Within r2SCAN, zinc at the gallium position (Zn_Ga) (site 1 of 3) in AlGa3P2Sb2 (R3m, #160) (1 of 12 replaced) is found to have a substitution energy of 0.13 eV.